Computed values

Sr4BaS5 (space group I4/mmm), on the lattice of Sr4PbS5
functional: PBEsol
remark: without LO-TO splitting
highest optical phonon frequency at Γ: 273 1/cm